DFT results

Cs3Au3As2 in R-3m
functional: TASK
calculated direct–fundamental bandgap difference (TASK): 0.21 eV

Zr2SiSb3 in No. 11
functional: r2SCAN
principal plasma energy ratio ħω_p,mid/ħω_p,max: 0.90
total solar absorptance of a smooth, flat surface: 49 %
visible light transmittance of a film 10 nm thick: 18 %
negative of the ratio of the real to the imaginary part of the permittivity at 633 nm: 0.00
reflectance R at λ = 633 nm: 50 %
polarization contrast in reflectance at 633 nm: 6 points

K2GeAs2 in No. 72, gap: own, wavelength: 1310, height: 262
functional: r2SCAN, with independent particles
largest principal refractive index at 1310 nm: 3.06

Cd3AgCl8(10-1) surface in No. 12
functional: r2SCAN+rVV10
specific surface energy: 0.25 J m⁻²

Ta4SeS in No. 99
functional: vdW-DF-cx
magnetic moment: 0.00 μ_B/atom

ZrSiS(001) surface in No. 129
functional: r2SCAN
work function φ: 4.78 eV

MoNb2B2(301) surface in No. 127
functional: r2SCAN
specific surface energy: 3.44 J m⁻²

TiSc2N3 in No. 164
functional: phonons alone in r2SCAN, at 300 K
r2SCAN electron mean free path at 300 K, including any spin-orbit correction: 7.3 nm
intrinsic (phonon-limited) resistivity ρe-ph at T = 300 K (r²SCAN plus SOC correction, if any): 22.57 μΩ-cm